{"compound": "Ti6NbAl5", "space_group": "P2/m", "method": "HSE06 hybrid DFT", "near-Fermi-level density of states (DOS, window half-width ≈ 0.4 eV) [states/eV per atom]": 0.563}
{"compound": "Bi3S3Se2", "space_group": "I4/mmm", "method": "r²SCAN+D3(BJ)", "remark": "doubtful: this method may have relaxed the cell to another structure than the given one", "near-Fermi-level density of states (DOS, window half-width ≈ 0.4 eV) [states/eV per atom]": 0.279}
{"compound": "HfZr2TiN4", "space_group": "C2", "method": "HSE06 hybrid DFT", "near-Fermi-level density of states (DOS, window half-width ≈ 0.4 eV) [states/eV per atom]": 0.296}
{"compound": "Au6Pd2Sn3Sb", "space_group": "Pmm2", "method": "r2SCAN meta-GGA", "near-Fermi-level density of states (DOS, window half-width ≈ 0.4 eV) [states/eV per atom]": 0.434}
{"compound": "Ca2Sc3S6", "space_group": "C2/m", "method": "v2-sregTM", "near-Fermi-level density of states (DOS, window half-width ≈ 0.4 eV) [states/eV per atom]": 0.317}
{"compound": "Cr5Ge3C", "space_group": "P63/mcm", "system": "-3.6% [0001] uniaxial strain, lateral dimensions fixed", "method": "r2SCAN meta-GGA", "near-Fermi-level density of states (DOS, window half-width ≈ 0.4 eV) [states/eV per atom]": 0.694, "spin polarization near the Fermi level [%]": 17.18, "largest on-site spin moment [μB]": 1.951}
{"compound": "CrPt5P", "space_group": "P4/mmm", "system": "magnetic configuration: parallel", "method": "AM05", "near-Fermi-level density of states (DOS, window half-width ≈ 0.4 eV) [states/eV per atom]": 0.746, "spin polarization near the Fermi level [%]": 71.34, "largest on-site spin moment [μB]": 2.984}
{"compound": "VSeS", "space_group": "Pm", "system": "no spin", "method": "vdW-DF-C09", "near-Fermi-level density of states (DOS, window half-width ≈ 0.4 eV) [states/eV per atom]": 0.698}